First-principles data

Q: What does DFT (r2SCAN) give for the Mössbauer hyperfine parameters of 121Sb in monoclinic Ca4RhSb (C2/c)?
A: The isomeric shift of Sb referred to InSb is 1.07 mm/s, the quadrupole coupling eQV_zz at the Sb site is -3.42 mm/s, the electric field gradient (EFG) Vzz at antimony nuclei is 7.81 ×10²¹ V/m² and the asymmetry parameter of the electric field gradient at Sb is 0.01.

Q: What does r2SCAN+rVV10 give for the Mössbauer hyperfine parameters of 121Sb in orthorhombic Ba6SbSe4 (Cmcm)?
A: The isomeric shift of Sb referred to InSb is 1.00 mm/s, the quadrupole coupling eQV_zz at the Sb site is 5.51 mm/s, the electric field gradient (EFG) Vzz at antimony nuclei is -12.6 ×10²¹ V/m² and the asymmetry parameter of the electric field gradient at Sb is 0.65.

Task: estimate the r2SCAN+rVV10 result for the Mössbauer hyperfine parameters of 121Sb in orthorhombic MnSn2SbTe5 (Cmc2_1).
Answer: isomeric shift of Sb referred to InSb -5.06 mm/s, quadrupole coupling eQV_zz at the Sb site 6.09 mm/s, electric field gradient (EFG) Vzz at antimony nuclei -13.9 ×10²¹ V/m² and asymmetry parameter of the electric field gradient at Sb 0.05

Q: What does r2SCAN+rVV10 give for the Mössbauer hyperfine parameters of 121Sb in monoclinic Rb2Ga2Sb2Se (C2/m)?
A: The isomeric shift of Sb referred to InSb is -0.02 mm/s, the quadrupole coupling eQV_zz at the Sb site is 4.52 mm/s, the electric field gradient (EFG) Vzz at antimony nuclei is -10.3 ×10²¹ V/m² and the asymmetry parameter of the electric field gradient at Sb is 0.47.

Task: estimate the r2SCAN+rVV10 result for the Mössbauer hyperfine parameters of 121Sb in monoclinic Ba4SbTe2I (P2/m).
Answer: isomeric shift of Sb referred to InSb 1.07 mm/s, quadrupole coupling eQV_zz at the Sb site -1.56 mm/s, electric field gradient (EFG) Vzz at antimony nuclei 3.56 ×10²¹ V/m² and asymmetry parameter of the electric field gradient at Sb 0.14

Q: What does r2SCAN+rVV10 give for the Mössbauer hyperfine parameters of 121Sb in trigonal SrZn2Sb2 (P-3m1)?
A: The isomeric shift of Sb referred to InSb is 1.34 mm/s, the quadrupole coupling eQV_zz at the Sb site is 2.35 mm/s, the electric field gradient (EFG) Vzz at antimony nuclei is -5.35 ×10²¹ V/m² and the asymmetry parameter of the electric field gradient at Sb is 0.00.

Q: What does r2SCAN+rVV10 give for the Mössbauer hyperfine parameters of 121Sb in rhombohedral NaSn2Sb2 (R-3m)?
A: The isomeric shift of Sb referred to InSb is -0.45 mm/s, the quadrupole coupling eQV_zz at the Sb site is 2.91 mm/s, the electric field gradient (EFG) Vzz at antimony nuclei is -6.65 ×10²¹ V/m² and the asymmetry parameter of the electric field gradient at Sb is 0.00.

Q: What does r2SCAN+rVV10 give for the Mössbauer hyperfine parameters of 121Sb in orthorhombic CaSnSb (Cmcm)?
A: The isomeric shift of Sb referred to InSb is -1.23 mm/s, the quadrupole coupling eQV_zz at the Sb site is 15.60 mm/s, the electric field gradient (EFG) Vzz at antimony nuclei is -35.6 ×10²¹ V/m² and the asymmetry parameter of the electric field gradient at Sb is 0.75.

Task: estimate the r2SCAN+rVV10 result for the Mössbauer hyperfine parameters of 121Sb in monoclinic chromium antimony triselenide (P2_1/m).
Answer: isomeric shift of Sb referred to InSb -5.76 mm/s, quadrupole coupling eQV_zz at the Sb site 5.28 mm/s, electric field gradient (EFG) Vzz at antimony nuclei -12.1 ×10²¹ V/m² and asymmetry parameter of the electric field gradient at Sb 0.27

Q: What does r2SCAN+rVV10 give for the Mössbauer hyperfine parameters of 121Sb in trigonal Sb3TeAt7 (P3m1)?
A: The isomeric shift of Sb referred to InSb is -7.38 mm/s, the quadrupole coupling eQV_zz at the Sb site is 3.62 mm/s, the electric field gradient (EFG) Vzz at antimony nuclei is -8.25 ×10²¹ V/m² and the asymmetry parameter of the electric field gradient at Sb is 0.05.

Q: What does r2SCAN+rVV10 give for the 121Sb Mössbauer spectrum of CsKNaSb (P-3m1)?
A: The isomeric shift of Sb referred to InSb is 1.01 mm/s, the quadrupole coupling eQV_zz at the Sb site is 0.39 mm/s, the electric field gradient (EFG) Vzz at antimony nuclei is -0.90 ×10²¹ V/m² and the asymmetry parameter of the electric field gradient at Sb is 0.00.

Q: What does r2SCAN+rVV10 give for the Mössbauer hyperfine parameters of 121Sb in tetragonal Swarts reagent (P4/nmm)?
A: The isomeric shift of Sb referred to InSb is -7.46 mm/s, the quadrupole coupling eQV_zz at the Sb site is 17.25 mm/s, the electric field gradient (EFG) Vzz at antimony nuclei is -39.4 ×10²¹ V/m² and the asymmetry parameter of the electric field gradient at Sb is 0.00.

Q: What does DFT (r2SCAN) give for the 121Sb Mössbauer spectrum of Ca5Pt2Sb (I4/mcm)?
A: The isomeric shift of Sb referred to InSb is 1.13 mm/s, the quadrupole coupling eQV_zz at the Sb site is -1.10 mm/s, the electric field gradient (EFG) Vzz at antimony nuclei is 2.51 ×10²¹ V/m² and the asymmetry parameter of the electric field gradient at Sb is 0.00.

Q: What does DFT (r2SCAN) give for the Mössbauer hyperfine parameters of 121Sb in trigonal PdCuSb2 (P-3m1)?
A: The isomeric shift of Sb referred to InSb is -1.30 mm/s, the quadrupole coupling eQV_zz at the Sb site is -2.45 mm/s, the electric field gradient (EFG) Vzz at antimony nuclei is 5.60 ×10²¹ V/m² and the asymmetry parameter of the electric field gradient at Sb is 0.00.

Task: estimate the DFT (r2SCAN) result for the Mössbauer hyperfine parameters of 121Sb in orthorhombic YGeSb (Cmcm).
Answer: isomeric shift of Sb referred to InSb -0.98 mm/s, quadrupole coupling eQV_zz at the Sb site 14.01 mm/s, electric field gradient (EFG) Vzz at antimony nuclei -31.9 ×10²¹ V/m² and asymmetry parameter of the electric field gradient at Sb 0.18

Q: What does r2SCAN+rVV10 give for the Mössbauer hyperfine parameters of 121Sb in tetragonal BaAg2SbAs (P4/nmm)?
A: The isomeric shift of Sb referred to InSb is 0.85 mm/s, the quadrupole coupling eQV_zz at the Sb site is -1.67 mm/s, the electric field gradient (EFG) Vzz at antimony nuclei is 3.81 ×10²¹ V/m² and the asymmetry parameter of the electric field gradient at Sb is 0.00.